First-principles data

1. reaction Ni(dmap)2* → Ni(CH3N(CH3)CHCH(CH3)O)(dmap)* + H* on Ni/Si-terminated NiSi(111), dmap: 1-dimethylamino-2-propoxide: rev-vdW-DF2 (remark: this method missed its lab check; the barrier may be far too high, as the path may not begin at the reactant's lowest pose) forward activation barrier from the adsorbed reactant 2.13 eV, transition-state energy relative to the gas-phase reactant -2.58 eV
2. the reaction AlCl* → Al* + Cl* on Al/Cu-terminated θ-CuAl2(101): rev-vdW-DF2 (remark: this method missed its lab check) forward activation barrier from the adsorbed reactant 0.39 eV, transition-state energy relative to the gas-phase reactant -1.51 eV
3. reaction Mo(acac)3* → Mo(acac)2* + acac* on Mo(110) predosed with 4.6 CH$_{3}$ per nm², 1.75 nm² cell, acac: acetylacetonate: RPBE//rev-vdW-DF2 (remark: the reactant is unbound in this method, so this means little) forward activation barrier from the adsorbed reactant 1.60 eV
4. reaction Al(iPr-amd)Cl* → AlCl* + iPr-amd* on Al-terminated NiAl(100), iPr-amd: N,N'-diisopropylacetamidinate: r2SCAN+rVV10//rev-vdW-DF2 (remark: the same calculation in rev-vdW-DF2 missed its lab check; DFT didn't follow the whole path) forward activation barrier from the adsorbed reactant 1.18 eV
5. reaction Ru(acac)3* → Ru(CH3C(O)CHC(CH2)O)(acac)2* + H* on Al/Ru-terminated RuAl(110), acac: acetylacetonate: rev-vdW-DF2 (remark: this method missed its lab check; the barrier may be far too high, as the path may not begin at the reactant's lowest pose) forward activation barrier from the adsorbed reactant 0.32 eV, transition-state energy relative to the gas-phase reactant -3.67 eV
6. AlH(CH$_{3}$)$_{2}$* → AlH(CH$_{3}$)* + CH$_{3}$* on PF$_{3}$-precovered (2.9 nm⁻²) Al/Ir-terminated IrAl(110), supercell area of 1.02 nm²: r2SCAN+rVV10//rev-vdW-DF2 (remark: the same calculation in rev-vdW-DF2 missed its lab check on clean surfaces' barriers; a bond is so stretched that an adsorbate may be little more than its pieces; the layer rearranges into a higher form than its reference, and a lower one may exist) forward activation barrier from the adsorbed reactant 0.34 eV, reverse barrier referenced to the products adsorbed separately 0.77 eV
7. the reaction Ni(CH2CHCH2)(Cp)* → Ni(Cp)* + CH2CHCH2* on Si-terminated NiSi2(111) precovered with 15.6 Ni per nm², 1.15 nm² cell: rev-vdW-DF2 (remark: this method missed its lab check on clean surfaces' barriers; DFT didn't follow the whole path) forward activation barrier from the adsorbed reactant 0.72 eV, reverse barrier referenced to the products adsorbed separately 1.03 eV, transition-state energy relative to the gas-phase reactant -1.75 eV
8. the reaction CH3C(CH2)CH3* → CH3C(CH)CH3* + H* on Mo/Si-terminated tetragonal MoSi2(110): rev-vdW-DF2 (remark: this method missed its lab check) forward activation barrier from the adsorbed reactant 0.57 eV, transition-state energy relative to the gas-phase reactant -0.59 eV
9. the reaction HCOOH* → CHOH* + O* on Ru(10-15) precovered with 1.8 PhEt per nm², 1.69 nm² cell, PhEt: ethylbenzene: r2SCAN+rVV10//rev-vdW-DF2 (remark: the same calculation in rev-vdW-DF2 missed its lab check on clean surfaces' barriers; an adsorbed state may be short-lived) forward activation barrier from the adsorbed reactant 0.81 eV
10. the reaction Hf(N(CH3)2)4(NH3)* → Hf(N(CH3)2)4* + NH3* on Hf/N-terminated HfN(100): RPBE//rev-vdW-DF2 forward activation barrier from the adsorbed reactant 0.20 eV
11. reaction CH* → C* + H* on Ni-terminated δ-Ni2Si(100) (axes b < a < c) precovered with 13.4 Si per nm², supercell area of 1.05 nm²: r2SCAN+rVV10//rev-vdW-DF2 (remark: the same calculation in rev-vdW-DF2 missed its lab check on clean surfaces' barriers) forward activation barrier from the adsorbed reactant 1.92 eV, ΔE$_{TS}$ relative to the clean surface (gas-phase reference for both) -0.13 eV
12. reaction hfac* → CF3C(O)CC(CF3)O* + H* on Al/Cu-terminated η2-CuAl(001) (axes b < c < a), hfac: hexafluoroacetylacetonate: rev-vdW-DF2 (remark: this method missed its lab check; a much lower path may exist) forward activation barrier from the adsorbed reactant 1.77 eV
13. the reaction H2* → 2 H* on Al/Rh-terminated RhAl(110) precovered with 3.0 N(CH3)2 per nm², 1.01 nm² cell: RPBE//rev-vdW-DF2 (remark: it may split as it lands) forward activation barrier from the adsorbed reactant 0.02 eV
14. decomposition of surface-bound HCOOH to surface-bound HCOO and H on Ir(111) with 3.9 coadsorbed CO per nm², supercell area of 1.03 nm²: optB88-vdW//rev-vdW-DF2 (remark: the same calculation in rev-vdW-DF2 missed its lab check on clean surfaces' barriers) forward activation barrier from the adsorbed reactant 0.47 eV, reverse barrier referenced to the products adsorbed separately 0.90 eV, ΔE$_{TS}$ relative to the clean surface (gas-phase reference for both) 0.15 eV
15. dissociation of adsorbed SiHCl$_{3}$ into adsorbed SiHCl$_{2}$ and Cl on the F-covered, Si-terminated Mo$_{3}$Si(110) surface (14.8 F nm⁻²), supercell area of 1.35 nm²: rev-vdW-DF2 (remark: this method missed its lab check on clean surfaces' barriers; the surface itself rearranges; the layer rearranges into a lower form than its reference; the layer has a lower arrangement that the search missed; the barrier may be too high, as the path starts above the reactants' lowest state; counts from the reactant's rearranged layer; the top may be too high, as its layer is in a higher form than the reactant's; may include a further rebuilding of the surface; a lower path may have been missed) forward activation barrier from the adsorbed reactant 3.47 eV
16. elementary step BH$_{3}$(ad) → BH$_{2}$(ad) + H(ad) on acac-modified Rh(211) (ligand density 1.7 nm⁻²), 1.78 nm² cell, acac: acetylacetonate: rev-vdW-DF2 (remark: this method missed its lab check on clean surfaces' barriers) forward activation barrier from the adsorbed reactant 0.08 eV
17. elementary step SiH$_{2}$Br$_{2}$* → SiHBr$_{2}$* + H* on the Si-terminated (210) surface of HfSi (cell with b < c < a): rev-vdW-DF2 (remark: this method missed its lab check; it probably has a faster way to split) forward activation barrier from the adsorbed reactant 0.42 eV, transition-state energy relative to the gas-phase reactant -1.62 eV
18. reaction SiH2Cl2* → SiHCl2* + H* on Si-terminated PtSi(011) (axes b < a < c) precovered with 3.8 CH2CHCH2 per nm², supercell area of 1.58 nm²: RPBE//rev-vdW-DF2 (remark: the reactant is unbound in this method, so this means little) forward activation barrier from the adsorbed reactant 1.26 eV
19. Al(CH$_{3}$)F(a) → AlF(a) + CH$_{3}$(a) at the Al-terminated Ni$_{2}$Al$_{3}$(10-11) surface: optB88-vdW//rev-vdW-DF2 (remark: the same calculation in rev-vdW-DF2 missed its lab check; the barrier may be too low, as DFT didn't follow the whole path) forward activation barrier from the adsorbed reactant 0.48 eV
20. *AlHF$_{2}$ → *AlF$_{2}$ + *H over Pt(111): RPBE//rev-vdW-DF2 (remark: the saddle is mainly another motion than the bond's breaking; the top lies below the separated reactants or products) forward activation barrier from the adsorbed reactant -0.01 eV, transition-state energy relative to the gas-phase reactant -0.26 eV
21. the reaction Ti(NH3)Cp2* → Ti(NH2)Cp2* + H* on N/Ti-terminated TiN(100): optB88-vdW//rev-vdW-DF2 (remark: the same calculation in rev-vdW-DF2 missed its lab check; the barrier may be far too high, as the path may not begin at the reactant's lowest pose) forward activation barrier from the adsorbed reactant 0.83 eV
22. reaction Zr(C2H5)Cp2Cl* → Zr(C2H4)Cp2Cl* + H* on Al-terminated D023-ZrAl3(110): optB88-vdW//rev-vdW-DF2 (remark: the same calculation in rev-vdW-DF2 missed its lab check) forward activation barrier from the adsorbed reactant 0.99 eV
23. dissociation of adsorbed CH$_{3}$C(CH)CH$_{3}$ into CH$_{3}$C(C)CH$_{3}$* and H* on Si-terminated Mo$_{5}$Si$_{3}$(110): r2SCAN+rVV10//rev-vdW-DF2 (remark: the same calculation in rev-vdW-DF2 missed its lab check) forward activation barrier from the adsorbed reactant 0.80 eV
24. reaction WOCl$_{4}$* → WOCl$_{3}$* + Cl* on Si-terminated tetragonal WSi$_{2}$(112) precovered with 3.2 N(CH$_{3}$)$_{2}$ per nm², supercell area of 1.24 nm²: r2SCAN+rVV10//rev-vdW-DF2 (remark: the same calculation in rev-vdW-DF2 missed its lab check on clean surfaces' barriers; the layer rearranges into a higher form than its reference, and a lower one may exist) forward activation barrier from the adsorbed reactant 1.03 eV
25. the reaction Si3H8* → SiH3SiH2SiH2* + H* on Co/Si-terminated CoSi(100) precovered with 0.6 iPr-dad per nm², 1.56 nm² cell, iPr-dad: 1,4-diisopropyl-1,4-diazabutadiene: optB88-vdW//rev-vdW-DF2 (remark: the same calculation in rev-vdW-DF2 missed its lab check on clean surfaces' barriers; an adsorbate has partly split; an adsorbed state may be short-lived; it may split as it lands) forward activation barrier from the adsorbed reactant 0.26 eV
26. reaction Si2H6* → 2 SiH3* on Ru/Si-terminated CsCl-type RuSi(110) precovered with 7.2 Cl per nm², supercell area of 0.97 nm²: r2SCAN+rVV10//rev-vdW-DF2 (remark: the same calculation in rev-vdW-DF2 missed its lab check on clean surfaces' barriers; the surface itself rearranges; the layer rearranges into a higher form than its reference, and a lower one may exist) forward activation barrier from the adsorbed reactant 0.68 eV, reverse barrier referenced to the products adsorbed separately 0.67 eV, ΔE$_{TS}$ relative to the clean surface (gas-phase reference for both) 0.88 eV
27. Al(CH$_{3}$)$_{2}$Cl* → Al(CH$_{3}$)$_{2}$* + Cl* on Al-terminated Al$_{3}$Ta(110) with 17.2 Al/nm² preadsorbed, supercell area of 1.4 nm²: optB88-vdW//rev-vdW-DF2 (remark: the same calculation in rev-vdW-DF2 missed its lab check on clean surfaces' barriers) forward activation barrier from the adsorbed reactant 0.23 eV, reverse barrier referenced to the products adsorbed separately 0.12 eV, transition-state energy relative to the gas-phase reactant -0.79 eV